We ran PET-OMat-S (machine-learned potential) on Al1 Mo6 Nb1 (space group No. 123) (biaxially strained by +1.5% in the (001) plane) and found that its elastic strain energy is 6.519 meV per atom and its half-trace of the in-plane stress tensor (compression negative) is 4.324 GPa.

When Co3 V2 Zr1 (space group No. 123) is calculated with GGA-PBEsol, the volume per atom is 12.8 Å^3/atom.